DFT results

crystal & space group & theory & ΔHf [eV per atom] \\
\hline
Zr3MnPd12 & P4/mmm & DFT (r2SCAN) & -0.7 \\
Ba7Sr2Ag2 & Cm & DFT (r2SCAN) & -0.1 \\
triclinic Cu1 Ge1 In2 O6 & P1, #1 & DFT (r2SCAN) & -1.6 \\
cubic Cr1 Rh7 & Fm-3m, #225 & DFT (r2SCAN) & -0.1 \\